Simulation summary

We ran r²SCAN on AgBa2In3Pd4 (P-4m2) and found that its permittivity at 633 nm (ε1) is -9.0 and its permittivity at 633 nm (ε2) is 12.
When Al2BRu2Sr (P4/mmm) is calculated with r²SCAN, the permittivity at 633 nm (ε1) is 4.3 and the permittivity at 633 nm (ε2) is 10.
When Ba2Rh3 (Fdd2) is calculated with r²SCAN, the plasma frequency is 2.26 eV, the rms Fermi velocity is 2.26 ×10⁵ m/s, the resistivity times mean free path is 24.4 ×10⁻¹⁶ Ω m², the lowest plasma frequency is 1.41 eV, the highest plasma frequency is 2.80 eV and the resistivity times mean free path along best axis is 17.1 ×10⁻¹⁶ Ω m².
When C5Nb5Ti (C2/m) is calculated with r²SCAN, the resistivity times mean free path along worst axis is 21.3 ×10⁻¹⁶ Ω m².